| Crystal | Method | Remark | Threshold voltage shift [V] | Added stack thickness Δt [Å] | per-cation energy referenced to the corresponding crystalline oxide [eV] |
|---|---|---|---|---|---|
| amorphous SiO2/HfO2 with an oxide layer of Ho | r²SCAN | a learned potential made the glass | -0.288 | 2.47 | -0.033 |
| amorphous SiO2/HfO2 with an oxide layer of 75% B and 25% Ga | r²SCAN | a learned potential made the glass | 0.026 | 2.16 | 0.188 |
| a-SiO₂/a-HfO₂ interface with Te–V oxide interlayer (cation ratio 50:50) | r²SCAN | a learned potential made the glass | -0.657 | 3.62 | -0.293 |
| a-SiO₂/a-HfO₂ interface with Pm–Nb oxide interlayer (cation ratio 75:25) | r²SCAN | a learned potential made the glass | -0.338 | 2.78 | -0.349 |
| amorphous SiO2/HfO2 with an oxide layer of 50% Eu and 50% Lu | r²SCAN | a learned potential made the glass | -0.348 | 2.57 | 0.013 |
| a-SiO₂/a-HfO₂ interface with Ga–Ge oxide interlayer (cation ratio 75:25) | r²SCAN | a learned potential made the glass | 0.175 | 2.20 | 0.315 |
| amorphous SiO2/HfO2 with an oxide layer of 75% Ta and 25% B | r²SCAN | a learned potential made the glass | -0.189 | 3.08 | 0.179 |
| amorphous SiO2/HfO2 with an oxide layer of 75% Be and 25% Nb | r²SCAN | a learned potential made the glass | -0.063 | 1.67 | 0.396 |
| a-SiO₂/a-HfO₂ interface with Ti–Dy oxide interlayer (cation ratio 75:25) | r²SCAN | a learned potential made the glass | -0.011 | 2.48 | 0.060 |
| amorphous SiO2/HfO2 with an oxide layer of 50% Nd and 50% Ra | r²SCAN | a learned potential made the glass | -0.868 | 3.25 | -0.786 |
| a-SiO₂/a-HfO₂ interface with P–B oxide interlayer (cation ratio 75:25) | r²SCAN | a learned potential made the glass | -0.615 | 3.48 | -0.553 |
| a-SiO₂/a-HfO₂ interface with Sc–Bi oxide interlayer (cation ratio 75:25) | r²SCAN | a learned potential made the glass | -0.292 | 2.37 | 0.053 |